Simulation summary

When a neutral Ba self-interstitial in Ba3TaSn2O9 (space group #123) (periodic cell with 30 atoms) is calculated with DFT-PBEsol, the mean density of states in a window of roughly ±0.4 eV centred on EF is 0.218 states/eV per atom.
We ran DFT-HSE06 on a (101)-oriented surface of MnPd4Al5 (space group #123) (11.8 Å thin film) and found that its mean density of states in a window of roughly ±0.2 eV centred on EF is 0.295 states/eV per atom, its spin polarization near EF is -5.61 % and its maximum atom-resolved spin moment is 3.852 μ_B.
We ran HISS on δ′-Ti2N and found that its mean density of states in a window of roughly ±0.4 eV centred on EF is 0.306 states/eV per atom.
When a (100)-cut slab of V2WSi2 (approximately 10 Å thick, indexed in the ordered unit cell, with Mo on the outermost V sites) is calculated with DFT-r2SCAN, the work function φ is 4.68 eV.
When a (11-20)-oriented surface of EuPdP (space group #194) (8.2 Å thin film) is calculated with DFT-PBEsol, the mean density of states in a window of roughly ±0.2 eV centred on EF is 1.881 states/eV per atom, the spin polarization near EF is 71.90 % and the maximum atom-resolved spin moment is 6.660 μ_B.
When P substituting for Si in Li4Mg2SiGe (space group Cmm2) (1 in 4) is calculated with DFT-HSE06 (remark: doubtful), the total spin magnetic moment of the cell is 0.000 μ_B and the maximum atom-resolved spin moment is 0.000 μ_B.
When SrNbO3 (space group #167) is calculated with DFT-r2SCAN, the unit-cell parameter a is 5.710 Å and the c-axis length is 13.92 Å.
When Hg4Mg8TeS7Se4 (space group #156) is calculated with DFT-PBEsol, the mixing enthalpy with respect to P3m1 HgMg2S2Se and P3m1 HgMg2Te2Se is 1.427 meV atom⁻¹ and the hole effective mass (harmonic mean over directions) is 0.227 m0.